Crystal & System & Functional & Remark & Quadrupole coupling C_Q of ¹⁷O [MHz] & Field-gradient asymmetry η \\
\hline
reduced-density amorphous InGaZnO$_{4}$ (ρ = 5.53 g cm⁻³) & O atom (bonded to 3 In and 1 Zn; 3.80 Å from the defect) at interstitial H (charge +1; as a hydroxyl; nearest metals In at 2.6 Å, In at 2.6 Å, Zn at 2.8 Å, Ga at 3.0 Å and Ga at 3.0 Å) & DFT-r2SCAN & such values missed their lab check; a learned potential made the glass & -1.44 & 0.30 \\